Computed values

* pristine iridium (111) substrate, surface Ir atom (bonded to 9 Ir, and to N of the adsorbate; 0.1 Å above the adsorbate-free surface's top heavy atom) beside reacted SiH2(NEt2)2 (split into C8H20N2Si (on Ir) and 2 × H (on Ir)), adsorbate coverage of 0.63 per nm²: r²SCAN ΔSCF on r²SCAN+rVV10 geometries (remark: its lab check passed, but had no case like this; other products may be lower) core-level Ir 4f7/2 binding energy (from the Fermi level, calibrated to one measured line) 60.65 eV, core-level Ir 4f7/2 binding-energy shift (relative to the substrate's own line) -0.16 eV, initial-state part of the Ir 4f7/2 shift (relative to the substrate's own line) -0.25 eV, final-state (screening) part of the Ir 4f7/2 shift (relative to the substrate's own line) 0.09 eV